DFT results

r2SCAN meta-GGA predicts that Ga$_{2}$Cd$_{2}$Er (I4/mmm) (remark: 4f moments left out) has a net moment of 0.00 μB/atom.
r2SCAN+rVV10 gives GaNaCs$_{2}$I$_{6}$ (I4/m) a net moment of 0.00 μB/atom.
r2SCAN meta-GGA gives ZnAl2As4 (Pna21) a net moment of 0.00 μB/atom.
r2SCAN meta-GGA gives BaLiH$_{3}$ (Pm$\bar{3}$m) a net moment of 0.00 μB/atom.
r2SCAN meta-GGA gives ThRu2P2 (I4/mmm) a net moment of 0.00 μB/atom.
r2SCAN meta-GGA gives Sb$_{16}$O$_{23}$ (P$\bar{4}$2$_{1}$m) a net moment of 0.00 μB/atom.
r2SCAN+rVV10 predicts that NiSbTe (P3m1) has a net moment of 0.00 μB/atom.
r2SCAN+rVV10 gives BiTl$_{2}$Pd$_{3}$ (P6/mmm) a net moment of 0.00 μB/atom.
r2SCAN meta-GGA gives ZrHf$_{9}$ (P$\bar{6}$m2) a net moment of 0.00 μB/atom.
r2SCAN+rVV10 gives NaKTe$_{3}$ (Pmmn) a net moment of 0.00 μB/atom.
r2SCAN+rVV10 predicts that Cs2PdF4 (P4/mmm) has a net moment of 0.00 μB/atom.
r2SCAN meta-GGA gives AlScZn$_{3}$O$_{6}$ (R3m) a net moment of 0.00 μB/atom.
r2SCAN meta-GGA gives CdNaAs (Pnma) a net moment of 0.00 μB/atom.
r2SCAN meta-GGA predicts that B19 TiPt (Pmma) (remark: the magnetic order is undecided) has a net moment of 0.00 μB/atom.
r2SCAN meta-GGA predicts that Mn$_{2}$Sr$_{2}$SbAsF$_{2}$ (P4mm) has a net moment of 0.00 μB/atom.
r2SCAN meta-GGA predicts that SnBrF (Aem2) has a net moment of 0.00 μB/atom.
r2SCAN+rVV10 predicts that LaCl (R$\bar{3}$m) (remark: the magnetic order is undecided) has a net moment of 0.47 μB/atom.
r2SCAN meta-GGA gives CdKAs$_{3}$O$_{6}$ (P3) a net moment of 0.00 μB/atom.
r2SCAN meta-GGA gives Cu$_{2}$Y (P6/mmm) a net moment of 0.00 μB/atom.
r2SCAN meta-GGA gives AlBe$_{3}$Y (I$\bar{4}$m2) a net moment of 0.00 μB/atom.
r2SCAN meta-GGA gives Na$_{2}$B$_{2}$F$_{4}$H$_{4}$ (C2) a net moment of 0.00 μB/atom.
HSE06 hybrid DFT predicts that SrZn3O4 (I-42m) has a net moment of 0.00 μB/atom.
r2SCAN meta-GGA predicts that LiB$_{3}$ (I$\bar{4}$m2) has a net moment of 0.00 μB/atom.
r2SCAN+rVV10 gives FeAgSe$_{2}$ (Pmc2$_{1}$) a net moment of 0.00 μB/atom.